Computed values

Q: What does r²SCAN+SOC give for Y3 Zn2 (Cmmm, no. 65)?
A: The volume per atom is 25.7 Å³/atom.

Task: estimate the PBEsol result for Ge1 Ta1 V1 (Fmmm, no. 69).
Answer: volume per atom 15.3 Å³/atom

Q: What does HSE06 give for Cd3 Se4 Zn1 (P4̄3m, no. 215)?
A: The theoretical band-gap energy is 1.70 eV.

Task: estimate the rev-vdW-DF2 result for H1 La1 S1 Te1 (Pm, no. 6).
Answer: volume per atom 26.2 Å³/atom